Simulation summary

Task: estimate the r²SCAN result for the (110) surface of Ca2Ag5 (Ibam).
Answer: surface energy 0.76 J/m2

Task: estimate the r2SCAN+rVV10 result for the (041) surface of KLuZnTe3 (Cmcm).
Answer: surface energy 0.40 J/m2

Q: What does r2SCAN+rVV10 give for a Sr2Y3Te6(021) slab (C2/m)?
A: The surface energy is 0.59 J/m2.

Task: estimate the r²SCAN result for a VNi5Cu2(116) slab (I4/mmm) (spin-paired calculation).
Answer: surface energy 2.33 J/m2

Task: estimate the r²SCAN result for a Sc5Si2S2(100) slab (Cmce).
Answer: surface energy 0.61 J/m2

Task: estimate the r²SCAN result for a KPbBP2O8(010) slab (Cc).
Answer: surface energy 0.63 J/m2

Task: estimate the r²SCAN result for an Y3Zn4Si4(107) slab (Immm).
Answer: surface energy 1.12 J/m2

Q: What does r²SCAN give for an A15 Mo3Ge(100) slab (Pm-3n)?
A: The surface energy is 2.48 J/m2.

Task: estimate the r²SCAN result for a ZnSe(11-20) slab (P6_3mc).
Answer: surface energy 0.41 J/m2
Experiment gives ZnSe (F-43m) a surface energy of 0.6 J/m² ((110) face, fracture energy, fracture experiments).

Task: estimate the r²SCAN result for the (10-1) surface of Sc2TiN3 (C2/m).
Answer: surface energy 1.39 J/m2

Q: What does PBEsol give for the (010) surface of Ti2NbSn (Cmcm)?
A: The surface energy is 1.82 J/m2.

Q: What does r²SCAN give for a Hf3ZnSi3(113) slab (C2/m)?
A: The surface energy is 1.53 J/m2.

Q: What does r²SCAN give for the (111) surface of Zr3Si (P42/n)?
A: The surface energy is 1.95 J/m2.

Task: estimate the r²SCAN result for a CuCr2Te4(111) slab (Fd-3m).
Answer: surface energy 0.63 J/m2

Q: What does r²SCAN give for a Cu2ZnGeTe2S2(100) slab (C2) (remark: may be polar)?
A: The surface energy is 0.73 J/m2.

Task: estimate the r2SCAN+rVV10 result for a SrGaGe(0001) slab (P6_3/mmc).
Answer: surface energy 0.99 J/m2

Q: What does r2SCAN+rVV10 give for an Ag3TaSe4(210) slab (P-43m)?
A: The surface energy is 0.53 J/m2.

Q: What does r²SCAN give for a Cr8Re(211) slab (I4/mmm)?
A: The surface energy is 3.02 J/m2.

Task: estimate the r²SCAN result for a Na2ZnGeO4(032) slab (Pc) (remark: may be polar).
Answer: surface energy 0.77 J/m2

Task: estimate the r²SCAN result for a Li6Sr5(081) slab (Cmmm).
Answer: surface energy 0.39 J/m2

Q: What does r²SCAN give for the (111) surface of Re3Os13 (Amm2)?
A: The surface energy is 2.82 J/m2.

Task: estimate the r²SCAN result for the (011) surface of BaCu3Se3 (Immm).
Answer: surface energy 0.32 J/m2

Task: estimate the r2SCAN+rVV10 result for a Li2GeS3(110) slab (Cc).
Answer: surface energy 0.52 J/m2

Task: estimate the r²SCAN result for a Ca2La2In2N(101) slab (I4/mmm) (remark: perhaps lowered by a distortion).
Answer: surface energy 0.42 J/m2

Task: estimate the r²SCAN result for the (22-1) surface of CaBe2Se3 (Cc).
Answer: surface energy 0.44 J/m2

Q: What does r²SCAN give for an AgCr2Te4(111) slab (Fd-3m)?
A: The surface energy is 0.59 J/m2.

Task: estimate the r²SCAN result for a Rb2PtC2(10-10) slab (P-3m1).
Answer: surface energy 0.25 J/m2

Task: estimate the r²SCAN result for a HfOs(110) slab (Pm-3m).
Answer: surface energy 2.84 J/m2

Q: What does r²SCAN give for a Hf3Sn(100) slab (I4/mmm)?
A: The surface energy is 1.70 J/m2.

Task: estimate the r²SCAN result for a CsRh4Sb12(301) slab (Im-3).
Answer: surface energy 0.86 J/m2

Q: What does r²SCAN give for the (104) surface of Sc3Mg2Pd3 (P4/mmm)?
A: The surface energy is 1.18 J/m2.

Q: What does r²SCAN give for a Mo2BeB(001) slab (Amm2)?
A: The surface energy is 3.03 J/m2.